DFT results

TiPt2Se5Te (Cm, monoclinic) by PBEsol+DMFT => largest long-lived d-shell local moment in the paramagnetic state 0.000 μ_B, maximum instantaneous local moment of a d shell 1.484 μ_B
Ba3Cr2S6 (I4/mmm, tetragonal) by PBEsol+DMFT => largest long-lived d-shell local moment in the paramagnetic state 3.039 μ_B, maximum instantaneous local moment of a d shell 3.292 μ_B
FeMoAl (P-3m1, trigonal) by PBEsol+DMFT (remark: not the ground state) => largest long-lived d-shell local moment in the paramagnetic state 1.570 μ_B, maximum instantaneous local moment of a d shell 2.179 μ_B
NbW3 (Pm-3n, cubic) by PBEsol+DMFT => largest long-lived d-shell local moment in the paramagnetic state 0.077 μ_B, maximum instantaneous local moment of a d shell 1.708 μ_B, quasiparticle mass enhancement 1.030
TaPd2In (P4/mmm, tetragonal) by PBEsol+DMFT => largest long-lived d-shell local moment in the paramagnetic state 0.019 μ_B, maximum instantaneous local moment of a d shell 0.743 μ_B, quasiparticle mass enhancement 1.011
WC-type ruthenium monoboride, +1.2% biaxial strain in the (11-20) plane by PBEsol+DMFT => largest long-lived d-shell local moment in the paramagnetic state 0.094 μ_B, maximum instantaneous local moment of a d shell 1.510 μ_B, quasiparticle mass enhancement 1.130
IrMnTe4 (P2/m, monoclinic) by PBEsol+DMFT => largest long-lived d-shell local moment in the paramagnetic state 3.389 μ_B, maximum instantaneous local moment of a d shell 3.567 μ_B
SrCaCoAl (Cm, monoclinic) by PBEsol+DMFT => largest long-lived d-shell local moment in the paramagnetic state 0.185 μ_B, maximum instantaneous local moment of a d shell 1.333 μ_B, quasiparticle mass enhancement 1.210
corundum-type vanadium(III) oxide by PBEsol+DMFT => largest long-lived d-shell local moment in the paramagnetic state 1.624 μ_B, maximum instantaneous local moment of a d shell 2.062 μ_B, quasiparticle mass enhancement 4.895
TiNbSe (P4/nmm) by PBEsol+DMFT => largest long-lived d-shell local moment in the paramagnetic state 0.084 μ_B, maximum instantaneous local moment of a d shell 1.735 μ_B, quasiparticle mass enhancement 1.147
beta-titanium tribromide, at 2 GPa by PBEsol+DMFT => largest long-lived d-shell local moment in the paramagnetic state 0.419 μ_B, maximum instantaneous local moment of a d shell 1.438 μ_B, quasiparticle mass enhancement 1.430
Y3Ru2Ag (P4/mmm) by PBEsol+DMFT => largest long-lived d-shell local moment in the paramagnetic state 0.047 μ_B, maximum instantaneous local moment of a d shell 1.451 μ_B, quasiparticle mass enhancement 1.072
TaTiSi2P2 (P4mm, tetragonal) by PBEsol+DMFT => largest long-lived d-shell local moment in the paramagnetic state 0.053 μ_B, maximum instantaneous local moment of a d shell 1.604 μ_B, quasiparticle mass enhancement 1.040
Sc2ZnPd (Fm-3m, cubic) by PBEsol+DMFT => largest long-lived d-shell local moment in the paramagnetic state 0.010 μ_B, maximum instantaneous local moment of a d shell 0.757 μ_B, quasiparticle mass enhancement 1.004
ordered VW0.5Mo0.5 (Fm-3m, cubic), on the lattice of Ta2WMo by PBEsol+DMFT => largest long-lived d-shell local moment in the paramagnetic state 0.203 μ_B, maximum instantaneous local moment of a d shell 1.848 μ_B, quasiparticle mass enhancement 1.185
Ti2Cu (Fmmm, orthorhombic) by PBEsol+DMFT => largest long-lived d-shell local moment in the paramagnetic state 0.041 μ_B, maximum instantaneous local moment of a d shell 1.671 μ_B, quasiparticle mass enhancement 1.128
MoAl5 (Amm2, orthorhombic) by PBEsol+DMFT => largest long-lived d-shell local moment in the paramagnetic state 0.132 μ_B, maximum instantaneous local moment of a d shell 1.735 μ_B, quasiparticle mass enhancement 1.054
SrZrCo2 (P4/mmm), on the lattice of CaZrCo2 by PBEsol+DMFT => largest long-lived d-shell local moment in the paramagnetic state 0.337 μ_B, maximum instantaneous local moment of a d shell 1.412 μ_B, quasiparticle mass enhancement 1.677
MnRuP4 (P2/m) by PBEsol+DMFT => largest long-lived d-shell local moment in the paramagnetic state 0.976 μ_B, maximum instantaneous local moment of a d shell 2.000 μ_B, quasiparticle mass enhancement 2.110
MoGeSi (C2/c, monoclinic) by PBEsol+DMFT => largest long-lived d-shell local moment in the paramagnetic state 0.009 μ_B, maximum instantaneous local moment of a d shell 1.712 μ_B, quasiparticle mass enhancement 1.071
Ni2VSi3 (P-4m2, tetragonal) by PBEsol+DMFT => largest long-lived d-shell local moment in the paramagnetic state 0.612 μ_B, maximum instantaneous local moment of a d shell 1.988 μ_B, quasiparticle mass enhancement 1.449
CoNiCu4 (P2/m, monoclinic) by PBEsol+DMFT => largest long-lived d-shell local moment in the paramagnetic state 1.167 μ_B, maximum instantaneous local moment of a d shell 1.684 μ_B, quasiparticle mass enhancement 2.965
TiSi3C4 (Pmm2, orthorhombic) by PBEsol+DMFT => largest long-lived d-shell local moment in the paramagnetic state 0.000 μ_B, maximum instantaneous local moment of a d shell 1.430 μ_B
L12 PtNi3 (Pm-3m), -2% biaxial strain in the (110) plane by PBEsol+DMFT => largest long-lived d-shell local moment in the paramagnetic state 0.311 μ_B, maximum instantaneous local moment of a d shell 1.053 μ_B, quasiparticle mass enhancement 1.940